| formula | symmetry | system | functional | remark | result |
|---|---|---|---|---|---|
| Sr4IrPd | C2/c | (001) surface, 9.6 Å film | HSE06 | - | vacuum work function 2.54 eV |
| Fe5PtPd4 | P4/mmm | - | PET-OMat-S (machine-learned potential) | without LO-TO splitting | highest optical phonon frequency at Γ 243 cm⁻¹ |
| Ge5Te6 | C2/m | substitutional Sb on the Ge site (Sb_Ge) (site 1 of 3), substitution level 1/15 | r2SCAN | - | unit-cell edge length a 7.195 Å; b lattice parameter 12.68 Å; c 7.177 Å; average nearest-neighbor distance at the 6-coordinate dopant site 3.037 Å; relative change in volume per atom 1.937 % |
| Ti4InSiC2 | P-6m2 | (11-20) surface, 4.6 Å film | PBEsol | - | D(E) averaged from about 0.2 eV below to about 0.2 eV above E_F 0.670 states/eV per atom |